Calculations on a sheet of ZnSn5O6 [Pm, #6] (1 monolayer) with r2SCAN+D3(BJ) yield a m_e* of 1.49 mₑ.
With rev-vdW-DF2, we obtain for matlockite-type bismuthyl iodide a m_e* of 0.26 mₑ.
With r2SCAN+rVV10, we obtain for CdZn3S3Se [R3m] a m_e* of 0.17 mₑ.
With optB88-vdW, we obtain for a sheet of ZrHf2S6 [C2/m, #12] (layer count 2) (remark: doubtful) a m_e* of 0.47 mₑ.
Calculations on MgZnGe2O6 [R3] with AM05 yield a m_e* of 0.27 mₑ.
With r2SCAN, we obtain for GaIn2AlN4 [Cm, #8] a m_e* of 0.14 mₑ.
Calculations on a sheet of ordered MoS1.5Se0.5 [Cm, #8] (1 monolayer) with GLLB-SC yield a m_e* of 0.50 mₑ.
With LDA, we obtain for AgRbCsSbCl6 [F-43m, #216] a m_e* of 0.35 mₑ.